Pb₃Hf₂TiO₉ [P3m1, No. 156] / r2SCAN meta-GGA / electron effective mass: 1.67 m_e
In4TeSe2S [Pm] / EV93 / electron effective mass: 0.17 m_e
Cu2MgGeSe4 [I-42m] / LAK / electron effective mass: 0.14 m_e
BSiSbN₄ [R3, No. 146] / DFT (PBEsol) / electron effective mass: 0.68 m_e
SrCd₂F₆ [P3̄1m, No. 162] / DFT-LDA / electron effective mass: 0.52 m_e
Pb₆S₂TeSe₃ [Amm2, No. 38] / TPSS / electron effective mass: 0.31 m_e
CdPb₃S₃Se [Pmmm, No. 47] / HSEsol (remark: doubtful) / electron effective mass: 0.27 m_e
LiCuGa2Se4 [I-4] / DFT (PBEsol) / electron effective mass: 0.12 m_e